Crystal	Space group	Case	Method	Valence-band DOS effective mass md* from HSE06 [m_e]
defect chalcopyrite cadmium indium telluride	-	carriers: holes	HSE06 with spin-orbit coupling where it matters, at 300 K	0.46
Ga2SeS	P-3m1	-	HSE06 with spin-orbit coupling where it matters, at 300 K	0.91
AgMgInS3	Cm	-	HSE06 with spin-orbit coupling where it matters, at 300 K	2.49
PtSnS	P213	-	HSE06 with spin-orbit coupling where it matters, at 300 K	1.26